| compound | symmetry | functional | ΔE (vs. P6222 phase) [meV/atom] |
|---|---|---|---|
| α-quartz SiO2 | P3221 | DFT (PBE) | -3.06 |